{"formula": "IBr", "sg": "Cmcm", "case": "with the lattice vectors of ICl", "xc": "HSE06+D3", "remark": "without LO-TO splitting", "ω_max(Γ) [cm⁻¹]": 192}
{"formula": "Cd3SnTe4", "sg": "I-42m", "xc": "HSE06", "formation energy [eV per atom]": -0.41}
{"formula": "Ba2Sr2Mg4SiGe3", "sg": "I4mm", "xc": "PBEsol", "bulk elastic modulus [GPa]": 40}
{"formula": "Sc2Hf2O7", "sg": "Fd-3m", "xc": "SCAN+rVV10", "formation energy [eV per atom]": -3.76}